First-principles data

Q: What does optB86b-vdW give for F [C2/m] (at 3 GPa)?
A: The lowest optical phonon at the zone centre (negative if imaginary) is 101.2 cm⁻¹.

Q: What does r²SCAN+rVV10 give for Mg2PbSnS4 [Pmm2]?
A: The mean electron effective mass is 0.28 electron masses.

Q: What does PBEsol+SOC give for full-Heusler SnNi<sub>2</sub>V?
A: The net magnetic moment is 0.17 μB per atom.

Task: estimate the mBEEF result for Y<sub>2</sub>LaO<sub>4</sub>I [P4/mmm] (remark: doubtful).
Answer: hole mass (harmonic mean over directions) 1.604 m_e

Q: What does r2SCAN meta-GGA give for Co<sub>2</sub>LaSrN<sub>2</sub> [P-4m2] (on the lattice of SrLaRh2N2)?
A: The theoretical band gap is 0.00 eV.

Q: What does PET-OMat-S (machine-learned potential) give for NbInTlCsTe<sub>4</sub> [I222]?
A: The formation energy is -0.48 eV per atom.

Q: What does PET-OMat-S (machine-learned potential) give for Li3CuCl4 [I-42m] (remark: without LO-TO splitting)?
A: The highest zone-center phonon frequency is 365 cm⁻¹.

Q: What does r2SCAN meta-GGA give for SrPt2GeAl [I-4m2]?
A: The density is 9.604 g/cm³, the mean distance to the nearest neighbour is 2.681 Å, the lattice constant a is 4.300 Å, the lattice constant c is 10.80 Å and the mean distance from the Ge site to its 4 nearest neighbours is 2.515 Å.